First-principles data

[PBEsol] Nb2W2Mo in Fmm2, (010) surface, 4.5 Å film: surface energy per unit area = 2.98 J/m2
[PBEsol+D3(BJ)] (010) Hg₂MgTe₃ surface in #9, 13.7 Å film (remark: doubtful: it includes the strain energy of another functional's geometry): surface energy per unit area = 0.50 J/m2
[HSE06] Ca2MgRh2 in P4/mbm, (100) surface, 13.9 Å film (remark: doubtful: it includes the strain energy of another functional's geometry): surface energy per unit area = 1.08 J/m2
[MACE-MPA-0+D3(BJ) (machine-learned potential)] Mg2GeO4 in Fddd, (001) surface, 8.1 Å film: surface energy per unit area = 1.36 J/m2
[rev-vdW-DF2] (110) Cu₂Pt₃ surface in #83, 12.9 Å film (remark: doubtful: it includes the strain energy of another functional's geometry): surface energy per unit area = 2.21 J/m2
[PBEsol] Co2Hf3Ge4 in C2/m, (010) surface, 7.9 Å film: surface energy per unit area = 1.82 J/m2
[HSE06] (100) ClO₃ScSr₂ surface in #129, 8.1 Å film: surface energy per unit area = 0.72 J/m2
[PET-OMat-S (machine-learned potential)] (100) AgAuSc surface in #129, 8.8 Å film: surface energy per unit area = 1.42 J/m2